Computed values

When (tert-butylimido)tris(dimethylamido)tantalum adsorbed on a full inhibitor layer of (dimethylamino)trimethylsilane (bound by SiMe3(NMe2) + H* → SiC3H9* + C2H7N; 0.7 per nm²) on model SiOCH: methylated a-SiO2, 2.8 Si-CH3 nm⁻², 1.4 OH nm⁻² (1.45 nm² cell) is calculated with rev-vdW-DF2//r²SCAN+rVV10 (remark: not checked against measurements; one patch of a glass that a learned potential made; the slab may have a lower form), the ΔE_ads for the molecularly adsorbed state (negative = stable) is -0.86 eV.